CsRbCd2F6 (Fm-3m) was studied in PBE+SOC, where its effective mass of electrons equals 0.42 mₑ. Within r2SCAN+rVV10, ordered W<sub>0.5</sub>Mo<sub>0.5</sub>O<sub>3</sub> (Pmn2<sub>1</sub>, orthorhombic) is found to have an effective mass of electrons of 0.82 mₑ. SnPtS<sub>4</sub> (P2/m, monoclinic) was studied in WC, where its effective mass of electrons equals 0.45 mₑ. HfPtSSe<sub>3</sub> (Cm, monoclinic) was studied in PBEsol (remark: doubtful: the gap is so narrow that the bands may be inverted), where its effective mass of electrons equals 0.47 mₑ. Within LDA, YGaInN<sub>3</sub> (Cm, monoclinic) is found to have an effective mass of electrons of 0.34 mₑ. post-perovskite NaMgF<sub>3</sub> was studied in PBEsol, where its effective mass of electrons equals 0.53 mₑ. ordered Na<sub>0.5</sub>Li<sub>0.5</sub>AgCl<sub>2</sub> (Pmm2, orthorhombic) was studied in PBEsol, where its effective mass of electrons equals 0.36 mₑ. Within PBEsol, ScLaBiFeO6 (R3) (remark: not the ground state; doubtful) is found to have an effective mass of electrons of 2.79 mₑ. Sr2Bi2O4BrCl (Amm2) was studied in r2SCAN, where its effective mass of electrons equals 0.67 mₑ. GaAlO3 (R32) was studied in r2SCAN+D4, where its effective mass of electrons equals 0.34 mₑ. Within PBEsol, Ca2MgCdN2I2 (Cmm2) is found to have an effective mass of electrons of 0.27 mₑ. MgGe2O5 (P-1) was studied in mBJ, where its effective mass of electrons equals 0.42 mₑ. Within PBE+D3(BJ), a 2D sheet of ordered Sn<sub>0.5</sub>Ge<sub>0.5</sub>SSe (Cm, monoclinic) (2L) (remark: doubtful: the gap is so narrow that the bands may be inverted) is found to have an effective mass of electrons of 0.32 mₑ. SnPb<sub>2</sub>CdZnSe<sub>5</sub> (Cm, monoclinic) was studied in AM05, where its effective mass of electrons equals 0.18 mₑ. Tl<sub>2</sub>SrPbI<sub>6</sub> (C2/m, monoclinic) was studied in r2SCAN, where its effective mass of electrons equals 0.39 mₑ. Within LDA, YSc2In3AlGaN8 (Cm) is found to have an effective mass of electrons of 0.40 mₑ. Pb<sub>3</sub>BaHF<sub>7</sub> (Amm2, orthorhombic) was studied in PBEsol, where its effective mass of electrons equals 0.94 mₑ. Within LAK, ordered Cd<sub>0.5</sub>Hg<sub>0.5</sub>SbS<sub>2</sub>Cl (Pmn2<sub>1</sub>, orthorhombic) is found to have an effective mass of electrons of 0.43 mₑ. MgZnHF<sub>3</sub> (Cmcm, orthorhombic) was studied in PBE, where its effective mass of electrons equals 0.93 mₑ. Cs<sub>3</sub>Mg<sub>3</sub>Br<sub>7</sub>Cl<sub>2</sub> (C2/m, monoclinic) was studied in r2SCAN, where its effective mass of electrons equals 0.39 mₑ. Na<sub>2</sub>Zn<sub>3</sub>Te<sub>4</sub> (P-43m, cubic) was studied in WC, where its effective mass of electrons equals 0.09 mₑ. Sc2Ge2Se2S3 (P3m1) was studied in SCAN, where its effective mass of electrons equals 0.37 mₑ. InGaAlAs<sub>3</sub> (Cm, monoclinic) was studied in PBE+D3, where its effective mass of electrons equals 0.03 mₑ. Within PBEsol, YAl<sub>3</sub>P<sub>2</sub>N<sub>2</sub> (Cm, monoclinic) is found to have an effective mass of electrons of 0.37 mₑ.